Computed values

InGa3Te3S (space group P3m1), at 0.5 GPa by r²SCAN+D3(BJ) -> computed electronic band gap 0.80 eV